{"compound": "bulk AlF3", "space_group": "R-3c", "system": "etch reaction AlF3(s) + 2 Hdmae(g) → AlF(dmae)2(g) + 2 HF(g) (dmae = 2-dimethylaminoethoxide)", "method": "r²SCAN+rVV10", "total reaction energy per atom removed [eV]": 2.35}